DFT results

formula; space group; system; functional; remark; result
corundum-type titanium(III) oxide; R3̄c; -; r2SCAN+rVV10; -; "elongation of the equilibrium morphology 1.12; flatness of the equilibrium crystal habit 1; percentage of total facet area from the dominant form in the equilibrium morphology 53 %; Wulff-averaged surface energy 1.634 J/m^2; formation energy ΔEf for a 5 nm crystallite -3.088 eV per atom; particle sphericity from the Wulff construction 0.93"
Mg17Al11Pb; Cm; (110) surface; RPBE; -; adsorption energy of atomic nitrogen at the GGA-RPBE level -0.66 eV
α-gallium nitride; -; -; a fit to the RPA's screening (on r2SCAN's bands); -; range-separation parameter 1.42 Å⁻¹
ZnBeSi2N4; Pc; -; HSE06; -; minimum vertical separation between the two lowest conduction bands near the CBM (HSE06, up to 5 eV) 0.83 eV
BiLa₃O₇; Cmcm; -; r2SCAN+rVV10; -; enthalpy of formation -2.98 eV per atom
Al₅As₃Se₃; Pmm2; -; r2SCAN; -; magnetic moment per atom 0.00 μ_B/atom
HePd28Au20; P4/mmm; no spin; r2SCAN; -; "D_calc 14.82 g/cm^3; cohesion energy 3.75 eV per atom; density of states at the Fermi level 0.857 per eV per atom"
monoclinic lead selenate; -; -; r2SCAN+rVV10; -; "hole polaron level above the VBM 1.45 eV; self-trapped hole (STH) binding energy 0.543 eV"
BiCaKCl₆; P3̄1c; -; HSEsol; -; magnetic moment per atom 0.00 μ_B/atom
TiNiNa₂O₄; P2/m; -; r2SCAN+U; -; O vacancy formation energy E_vac at the surface 5.16 eV
SrSnGeO5; P-1; -; HSE06; -; computed E_gap 4.42 eV
AlGaHf₄C₂; P6̄m2; -; PBEsol; -; "G 110 GPa; Young's modulus E 263 GPa"
Ti5NbMn4; P4/mmm; -; r2SCAN; -; mean atomic volume 14.4 A^3/atom
Zn₂GeSiN₄; P2₁; -; r2SCANh; -; magnetic moment per atom 0.00 μ_B/atom
YNiSn; Pnma; -; r2SCAN; -; "G 47 GPa; Young's modulus E 122 GPa"
BeZn₂₆O₂₇; F4̄3m; -; HSE06; -; mean atomic volume 11.7 A^3/atom
Nb₃BaO₇N; Cm; -; HSE06; -; magnetic moment per atom 0.00 μ_B/atom
Hf4PbC3; P63/mmc; -; r2SCAN+rVV10; -; enthalpy of formation -0.96 eV per atom
Ni₅B₂; C2/c; S in an interstitial position (Sᵢ); r2SCAN; with one B atom pushed out of its site; relaxation volume Ω_rel of an interstitial sulfur atom 14.1 Å³
LiNi2Cu3; P4mm; -; r2SCAN+rVV10; -; "G 62 GPa; Young's modulus E 161 GPa"
La2ZnSnBi3; P-4m2; (001) surface; r2SCAN+rVV10; -; surface formation energy 0.80 J/m^2
MoS5; Cmcm; -; rev-vdW-DF2; -; computed E_gap 0.00 eV
NaBiTi₂O₆ (bismuth sodium titanate); R3; -; r2SCAN, Reuss's bound at 300 K; -; r2SCAN Reuss-averaged bulk modulus at room temperature 108.3 GPa
Ru₂SiB₂; I4/mmm; (103) face; the study of adsorption in HSE06 (starting from r2SCAN's structures); -; ΔE_H* (HSE06) -0.769 eV